## orthorhombic Co2AlSb in No. 31
GGA-PBE results
N(E) within ~0.2 eV of E_F: 0.752 states/eV per atom

## CoAl3 in R-3m
GGA-PBEsol results
N(E) within ~0.2 eV of E_F: 0.501 states/eV per atom
average band velocity magnitude at E_F: 5.013 10⁵ m/s
near-E_F spin polarization: -20.07 %
largest local magnetic moment (spin contribution): 0.501 Bohr magnetons

## orthorhombic MgCd2CuO4 in No. 38
GGA-PBE results
remark: doubtful
N(E) within ~0.2 eV of E_F: 0.118 states/eV per atom
near-E_F spin polarization: -73.43 %

## MoVS4 in P-6m2, +2% uniaxial strain along [1-100]
LDA results
N(E) within ~0.2 eV of E_F: 0.530 states/eV per atom
largest local magnetic moment (spin contribution): 0.082 Bohr magnetons

## tetragonal TiNbO4 in No. 115, at 1.5 GPa
r²SCAN results
N(E) within ~0.2 eV of E_F: 0.564 states/eV per atom
near-E_F spin polarization: 97.21 %
largest local magnetic moment (spin contribution): 0.422 Bohr magnetons

## orthorhombic ordered Zr0.5Ti0.5Si in No. 47
GGA-PBEsol results
remark: doubtful: the k-mesh, or the interpolation on it, may be too coarse
N(E) within ~0.2 eV of E_F: 0.509 states/eV per atom
average band velocity magnitude at E_F: 4.670 10⁵ m/s

## trigonal TiCrNb2N4 in No. 156, at 2.5 GPa
LDA results
N(E) within ~0.2 eV of E_F: 0.538 states/eV per atom
near-E_F spin polarization: -4.78 %
largest local magnetic moment (spin contribution): 1.479 Bohr magnetons

## Ti3W3Ir2 in Pmm2, -2.4% biaxial strain in the (001) plane
r²SCAN results
N(E) within ~0.2 eV of E_F: 0.563 states/eV per atom
elastic strain energy: 33.75 meV/atom
half-trace of the in-plane stress tensor (compression negative): -14.94 GPa

## orthorhombic SnSi3CGe3 in No. 25, -3.6% biaxial strain in the (001) plane
GGA-PBEsol results
N(E) within ~0.2 eV of E_F: 0.234 states/eV per atom
elastic strain energy: 23.40 meV/atom
half-trace of the in-plane stress tensor (compression negative): -5.601 GPa

## WVP2Br2 in P-6m2
rev-vdW-DF2 results
remark: doubtful
N(E) within ~0.2 eV of E_F: 0.888 states/eV per atom

## tetragonal Ag3In4 in No. 139, +3% biaxial strain in the (001) plane, other dimensions held
PBE+D3(BJ) results
N(E) within ~0.2 eV of E_F: 0.332 states/eV per atom

## orthorhombic NbMoN2 in No. 25
GGA-PBE results
N(E) within ~0.2 eV of E_F: 0.407 states/eV per atom

## cubic copper(II) selenide in No. 225
GGA-PBEsol results
N(E) within ~0.2 eV of E_F: 0.491 states/eV per atom
average band velocity magnitude at E_F: 8.582 10⁵ m/s
energy relative to the P63/mmc phase: 15.36 meV/atom

## molybdenum, at 3 GPa
GGA-PBE results
N(E) within ~0.2 eV of E_F: 0.628 states/eV per atom
average band velocity magnitude at E_F: 7.909 10⁵ m/s

## Ni3Cu3Sn2 in Pm, at 10 GPa
GGA-PBEsol results
N(E) within ~0.2 eV of E_F: 0.447 states/eV per atom

## WMo in Cmmm
r²SCAN results
N(E) within ~0.2 eV of E_F: 0.477 states/eV per atom